DFT results

When Sc2BrCl2 [C2/m] is calculated with HSEsol, the net magnetic moment is 0.00 μB/atom. We ran PBEsol on Cd2(CN2)F2 [#10] and found that its net magnetic moment is 0.00 μB/atom. When LaWN3 [#63] is calculated with r2SCAN, the net magnetic moment is 0.00 μB/atom. When LiBe2GaSe4 [#82] is calculated with HSE06, the net magnetic moment is 0.00 μB/atom. We ran r2SCAN+rVV10 on KAcSn2O6 [#123] and found that its net magnetic moment is 0.00 μB/atom. We ran r2SCAN+rVV10 on Cr5O12 [Fmm2] and found that its net magnetic moment is 0.00 μB/atom. We ran r2SCAN+rVV10 on MnTcCl6 [#146] (remark: the magnetic order is undecided) and found that its net magnetic moment is 0.25 μB/atom. We ran r2SCAN+rVV10 on Cs2PuO2Cl4 [#12] (remark: the magnetic order is undecided) and found that its net magnetic moment is 0.22 μB/atom. We ran HSE06 on hexagonal K2SiF6 [#186] and found that its net magnetic moment is 0.00 μB/atom. When NH4Se3F [#2] is calculated with r2SCAN+D4, the net magnetic moment is 0.00 μB/atom. We ran r2SCAN on LiGaSi2O6 clinopyroxene [#15] and found that its net magnetic moment is 0.00 μB/atom. We ran HSE06 on Sr2ZnTeO6 [C2/m] and found that its net magnetic moment is 0.00 μB/atom.